compound & symmetry & case & theory & remark & result \\
\hline
one Zr atom replacing one Si atom 3.1 Å under the Si-terminated (011) face of PtSi & - & axis convention b < a < c & r2SCAN+rVV10 on rescaled rev-vdW-DF2 geometries & the same calculation in rev-vdW-DF2 missed its lab check on pure metals & substitution energy E_sub (Zr on the Si site, elemental solid reference states) -0.22 eV; energy change on moving the impurity to this site from an equivalent site 5.1 Å below the surface -0.50 eV \\
4H-SiC & P6₃mc & complex formed by Si-site Ge and Si-site Mg, Si(h) and Si(k) sites, total magnetization 2 μ_B (q = 0) and 1 μ_B (q = -1) & HISS & the pair isn't bound at some charges; from an extrapolated curve; such barriers missed their lab check, and real ones can be far lower & classical hole trapping barrier from configuration-coordinate potential energy curves, defect charge -1 before capture 0.19 eV \\